Calculated properties

| Crystal | Space group | Case | Method | Average surface energy [J/m2] | Average of the principal surface stresses (mean of both faces, tension positive) [N/m] |
|---|---|---|---|---|---|
| (20-1) In₃AlN₄ surface | Cm | outermost layer In, subsurface N | DFT-r2SCAN | 1.95 | 0.5 |